When a C dopant on a N site (CN) in sinoite (Si2N2O) (charge 0, spin 1/2, about C1 symmetry, nucleus: Si with 1 O at 1.62 Å, 2 N at 1.72 to 1.73 Å and 1 C at 1.81 Å, 1.81 Å from the atom with the most spin) is calculated with r2SCAN on HSE06 geometries (remark: the isotropic part lacks core polarization), the ²⁹Si isotropic hyperfine coupling constant is 35.4 MHz and the b(²⁹Si) (A∥ = a + 2b) is -1.23 MHz.